Calculated properties

Dy3Sc2S7 [C2/m] | r²SCAN | visible light transmission (VLT) through a 10 nm film: 87 % | hyperbolic spectral bandwidth Δ(ħω): 0.68 eV | absorptive part ε_2 of the interband dielectric function averaged from 800 to 2500 nm: 3.9
Ca2Pt4AuSi3 [P-4m2, tetragonal] | r²SCAN | worst-axis ρ_0λ: 21.9 ×10⁻¹⁶ Ω m²